| Compound | Space group | System | Method | Result |
|---|---|---|---|---|
| ordered Cd<sub>0.5</sub>Hg<sub>0.375</sub>Zn<sub>0.125</sub>S | Pm | V<sub>S</sub> (q = 0) defect (site 7 of 8), periodic cell with 32 atoms | PBE0 | calculated widest DOS gap near the Fermi level E<sub>F</sub> 2.523 eV; calculated E<sub>LUMO</sub> − E<sub>HOMO</sub> 2.523 eV |
| Mg<sub>2</sub>C | Fm-3m | Pd<sub>Mg</sub> defect, dopant: Pd, 3.85% | DSH | calculated widest DOS gap near the Fermi level E<sub>F</sub> 0.840 eV; calculated E<sub>LUMO</sub> − E<sub>HOMO</sub> 0.460 eV; total spin magnetic moment of the cell 2 μ_B; max. atomic spin moment m<sub>s</sub> 0.488 μ_B |